DFT results

Cl at the Σ19 (116)[11̄0] STGB in bcc Mo, one segregated atom for every 0.61 nm² of boundary by RPBE (remark: only its sign in r2SCAN was checked against measurements) → Rice-Wang change in the work of separation per solute atom (negative if embrittling) (solute left where the cleavage finds it) -3.40 eV